formula	system	functional	remark	average bond length of 2-fold coordinated O at the negative polar surface [angstrom]	mean Bader charge q_B of oxygen with 2 cation neighbours at the negatively polarised face [e]	average bond length of 3-fold coordinated O at the negative polar surface [angstrom]	mean Bader charge q_B of oxygen with 3 cation neighbours at the negatively polarised face [e]	average bond length of 4-fold coordinated O at the negative polar surface [angstrom]	mean Bader charge q_B of oxygen with 4 cation neighbours at the negatively polarised face [e]
unsupported 5-cation-layer (111) slab cleaved from ferroelectric o-ZrO₂ (Pca21)	clean slab at -1.5% equibiaxial strain, polar axis along [001]	r²SCAN+rVV10	not checked against measurements	2.00	-1.26	2.14	-1.34	2.20	-1.34